First-principles data

According to DFT (r2SCAN), the 12 Zn atoms in amorphous 1:4:1 indium-gallium-zinc oxide (defect-free, melt-quenched sample 3) (remark: such values missed their lab check; a learned potential made the glass) has an average magnitude of the ⁶⁷Zn quadrupole coupling constant C_Q over all Zn atoms of 23.0 MHz, a mean absolute ⁶⁷Zn quadrupolar coupling constant C_Q over the 9 sites coordinated by 4 O atoms of 23.8 MHz and a mean absolute ⁶⁷Zn quadrupolar coupling constant C_Q over the 3 sites coordinated by 5 O atoms of 20.5 MHz.